formula	case	method	remark	isotropic ⁵⁹Co hyperfine coupling a [MHz]	axial ⁵⁹Co hyperfine coupling b (A∥ = a + 2b) [MHz]
c-Si	Co_i, charge +1, spin 1, about Td symmetry, nucleus: Co with 10 Si at 2.42 to 2.74 Å, part of the defect and with the most spin	HSE06	transition-metal guests' couplings missed their lab check; the orbital term is left out, and may be large	-123	0.00
monoclinic HfO2	Co_i, charge +2, spin 1/2, about Ci symmetry, nucleus: Co with 4 O at 1.87 to 1.89 Å and 2 Hf at 2.53 Å, part of the defect and with the most spin	HSE06	transition-metal guests' couplings missed their lab check; the orbital term is left out, and may be large	207	165
wurtzite GaN	Co_Ga, charge 0, spin 2, about Cs symmetry, nucleus: Co with 4 N at 1.94 to 1.96 Å, part of the defect and with the most spin	HSE06	transition-metal guests' couplings missed their lab check; the orbital term is left out, and may be large	-133	44.5